rhombohedral CaBiO3 [R3] by N12 → volume per atom 14.7 Å³ per atom
IrRh3 [P4/mmm] by DFT (r2SCAN) → intrinsic resistivity at 300 K 5.8 uOhm cm
cubic MgRhAgGa [F-43m] by DFT (r2SCAN) → density of states within about 0.2 eV of the Fermi energy 0.434 states/eV per atom, average vF 7.628 10⁵ m/s, ħω_p (directional average) 7.070 eV, ρ0λ averaged over transport directions 8.526 10⁻¹⁶ Ω m²
orthorhombic Ba4Li3AgP4 [Imm2] by DFT-LDA (remark: doubtful: it includes the strain energy of another functional's geometry) → formation enthalpy -0.93 eV atom⁻¹
tetragonal InGa2P3 [I-4m2], at 8 GPa by DFT (r2SCAN) → calculated band-gap energy 1.66 eV
Y2BiSbTe6 [Pm] by DFT (PBEsol) → formation enthalpy -0.74 eV atom⁻¹
rhombohedral BaPdLiGa [R3m] by hybrid DFT (HSE06) → volume per atom 24.8 Å³ per atom
tetragonal Y2LiSn [P4/mmm] by PET-OMAD-S (machine-learned potential) → min. optical phonon freq. at Γ (imag. as negative) 84.82 cm^-1